First-principles data

Q: What does r²SCAN with semicore states give for a Ga atom (bonded to 4 O at 1.82 to 1.91 Å) in amorphous ternary oxide containing gallium and zinc in a mole ratio of 5 to 1 (undefected host, quenched structure no. 8) (remark: such values missed their lab check; a learned potential made the glass)?
A: The quadrupole coupling C_Q of ⁷¹Ga is 22.7 MHz.